First-principles data

HSE03 run on CaGa₂SiN₄ [I-42m, no. 121] finished: theoretical smallest direct gap = 3.251 eV